Relaxed structures from a DFT study of the reaction NiCl2* + H* → NiCl* + HCl* on Ni/Si-terminated NiSi(111) precovered with 2.6 H per nm²

They can include metastable forms and reference structures, such as a clean host or a free molecule. Learned potentials proposed many of the starting structures, and made any amorphous part.

A slab (H3Ni42Si48), relaxed in rev-vdW-DF2 with the first 51 atoms held:
93
Lattice="12.2077 0 0 -3.6401 9.4845 0 0 0 25" pbc="T T F"
Si 10.925 0.632 6
Si 5.643 3.794 6
Si 0.36 6.955 6
Ni 10.224 2.833 6.214
Ni 4.942 5.995 6.214
Ni -0.341 9.156 6.214
Si 5.426 0.475 6.349
Si 0.144 3.637 6.349
Si 7.069 6.798 6.349
Si 1.746 1.488 6.425
Si 8.671 4.65 6.425
Si 3.389 7.811 6.425
Ni 3.874 2.291 6.56
Ni -1.409 5.453 6.56
Ni 5.516 8.614 6.56
Si 8.455 1.331 6.774
Si 3.172 4.492 6.774
Si -2.11 7.654 6.774
Ni 6.365 2.25 7.511
Ni 1.083 5.412 7.511
Ni 8.008 8.573 7.511
Ni -0.119 1.743 7.78
Ni 6.806 4.905 7.78
Ni 1.523 8.066 7.78
Si 9.998 2.662 8.517
Si 4.716 5.824 8.517
Si -0.567 8.985 8.517
Ni 2.372 1.702 8.731
Ni 9.297 4.863 8.731
Ni 4.015 8.025 8.731
Si 6.102 0.357 8.942
Si 4.499 2.505 8.866
Si 0.82 3.518 8.942
Si -0.783 5.667 8.866
Si 7.745 6.68 8.942
Si 6.142 8.828 8.866
Ni 8.229 1.16 9.077
Ni 2.947 4.321 9.077
Ni -2.336 7.483 9.077
Si 0.603 0.2 9.291
Si 7.528 3.361 9.291
Si 2.246 6.522 9.291
Ni 10.721 1.119 10.028
Ni 5.438 4.28 10.028
Ni 0.156 7.441 10.028
Ni 4.236 0.612 10.296
Ni -1.046 3.773 10.296
Ni 5.879 6.934 10.296
Si 2.147 1.531 11.033
Si 9.072 4.692 11.033
Si 3.789 7.854 11.033
Ni 1.439 3.722 11.219
Ni 8.359 6.899 11.244
Ni 6.694 0.567 11.289
Si 8.852 1.335 11.418
Si 5.16 2.388 11.416
Si 3.574 4.519 11.429
Si -1.697 7.676 11.43
Si -0.111 5.531 11.498
Ni 2.028 6.319 11.546
Si 6.81 8.707 11.477
Ni 0.386 0.009 11.582
Ni 7.313 3.169 11.572
Si 6.634 5.388 11.741
Si -0.308 2.226 11.791
Si 1.304 8.527 11.779
Ni 9.788 3.131 12.528
Ni -0.82 9.475 12.611
Ni 4.467 6.255 12.673
Ni 3.299 2.635 12.805
Ni 4.909 8.93 12.845
Ni -2 5.771 12.863
Ni 5.772 2.467 13.605
Si 1.303 3.431 13.632
Si 8.173 6.63 13.646
Si 6.491 0.228 13.675
Ni 0.496 5.695 13.714
Ni 7.362 8.848 13.696
Si 2.566 6.63 13.849
Si 7.887 3.13 13.932
Ni 6.51 4.968 13.892
Si 0.915 0.096 13.957
Si 9.51 1.214 14.011
Ni -0.512 1.879 13.981
Si -1.106 7.543 14.022
Ni 1.043 8.248 13.963
Si 4.327 4.272 14.086
Si -1.049 4.082 14.21
Si 4.109 1.034 14.291
Si 5.801 7.248 14.284
H 3.751 4.489 15.462
H 3.699 1.116 15.738
H 5.435 7.247 15.744
